DFT results

Experiment gives unstrained Se0.5Te0.5 (alloy, P3121) an optical gap of 0.75 eV (approximate, nominal composition, optical absorption). When TeSe (space group P1, No. 1) (under uniaxial strain of +0.5% in the [100] direction) is calculated with HSE06+D3, the calculated bandgap energy is 1.4 eV.
We ran evGW0@r2SCAN on LiC₂Se₂ (space group C2/m, No. 12) and found that its calculated bandgap energy is 1.3 eV.
When Y₂Pd₃ZnSi₄ (space group P4̄m2, No. 115) (biaxially strained by -2% in the (001) plane) is calculated with OFR2, the calculated bandgap energy is 0.0 eV.
When TiSHCl (space group R3m, No. 160) (biaxially strained by -1.6% in the (0001) plane) is calculated with HSE06+D3, the calculated bandgap energy is 2.2 eV.